## TeSe (P1), 33% unlike-species pairs, P1 ordering
HSEsol results
remark: doubtful: the step to a band edge, which was taken from another method's bands, may not hold here
calculated bandgap: 0.23 eV
experimental value: Se0.5Te0.5 (alloy, P3121): optical gap 0.75 eV (approximate, nominal composition, optical absorption)

## Y2GeSiO7 (Cm), -1.5% uniaxial strain along [001]
MACE-MPA-0 (machine-learned potential) results
total energy per atom referenced to zero strain: 1.023 meV per atom
axial stress under uniaxial loading (tensile positive): -1.548 GPa